Computed values

Calculations on SrHf(BO3)2 in R-3 with PBE0, of the electrons alone, at long wavelengths yield an optical anisotropy Δn of 0.118 and an index of refraction of 1.728.

Calculations on Zn2SiO4 in I-42d with r2SCAN, of the electrons alone, at long wavelengths yield an optical anisotropy Δn of 0.020 and an index of refraction of 1.794. Measurements on Zn2SiO4 (β) find a size of the birefringence of 0.009 (at 589 nm) and a refractive index of 1.7 (at 589 nm, mean index).